DFT results

We ran r2SCAN+rVV10 on the band of the umbrella of CH3 bonded to C (mixed with the wag of CH2 bonded to C and N; 4 modes per cell) at the reacting site before the step O-H* + O-Hf(NEtMe)3* → (O)2Hf(NEtMe)2* + HNEtMe (earlier: Hf(NEtMe)4 binds at O-H and loses NEtMe as HNEtMe) on amorphous SiO2 with 4.1 OH per nm² (1.5 nm² cell) (remark: not checked against measurements; one small patch, and a learned potential made the glass) and found that its infrared band strength per cell for out-of-plane polarisation is 17 km/mol.
We ran PBE0-D3(BJ)//ωB97X-D3(BJ) on the gas-phase reaction CH3CH2OH + SiF(OSiH3)3 → HF + Si(OSiH3)3(OCH2CH3) (second reactant: a molecular model of a fluoride; surface modeled: silica) (remark: not checked against measurements) and found that its Δ<sub>r</sub>H(298 K) is 31.1 kJ mol⁻¹.
We ran RPBE ΔSCF on r2SCAN+rVV10 geometries on a W atom (bonded to 6 C, and to Si of the surface) of intact adsorbed W(CO)6 on clean (001) face of TiSi<sub>2</sub> in the C54 structure (at a coverage of 0.64/nm²) (remark: its lab check passed, but had no case like this; the thin slab distorts; the surface is metastable, as it has a lower form; its calibration, in a metal, may not carry over; at best metastable, as a reacted form is lower; less sure for a transition metal in a compound) and found that its Fermi-referenced W 4f7/2 XPS binding energy calibrated to a single measured peak is 31.27 eV.
When an adlayer of SiH<sub>3</sub> on the Si-terminated (111) surface of NiSi<sub>2</sub> (slab cell with a surface area of 1.15 nm²) is calculated with rev-vdW-DF2, the φ (coverage 0.9 nm⁻²) is 4.71 eV, the Bader net charge per adsorbed species (mean) at 0.9/nm² is 0.10 e, the φ (coverage 2.6 nm⁻²) is 4.65 eV, the Bader net charge per adsorbed species (mean) at 2.6/nm² is 0.10 e, the φ (coverage 4.3 nm⁻²) is 4.71 eV and the Bader net charge per adsorbed species (mean) at 4.3/nm² is 0.09 e.